Calculated properties

We ran rev-vdW-DF2 on monoclinic PS2 in C2, No. 5 (remark: doubtful: it relaxed to a cell whose proportions differ from the given one's by over 8%) and found that its V/N is 22 Å^3/atom.

When orthorhombic LaMnGe in Pmmn, No. 59 (udud magnetic order) is calculated with r2SCAN (remark: doubtful), the V/N is 23 Å^3/atom.

We ran r2SCAN on tetragonal Fe3Pb in P4mm, No. 99 (remark: not the ground state) and found that its V/N is 15 Å^3/atom.

When hexagonal Zr4GeCdC2 in P-6m2, No. 187 is calculated with PET-MAD-S 1.6 (machine-learned potential), the V/N is 17 Å^3/atom.